Sn3Bi12S19Cl2 (Cm) (close pair) was studied in DFT-HSE06 (remark: doubtful: it includes the strain energy of another functional's geometry), where its interaction energy of the pair (negative for attraction) equals 0.048 eV.

Within optB88-vdW, the (100) surface of Rb2TiF5 (Immm) (10.0 Å film) is found to have an electron affinity of 1.43 eV.

Within DFT-r2SCAN, Zn6PdSc2 (100) (C2/m) (9.0 Å slab) is found to have a surface energy of 1.16 J/m2.

ZnCo4 (100) (I4/m) (8.3 Å slab) was studied in DFT-r2SCAN, where its work function equals 4.10 eV.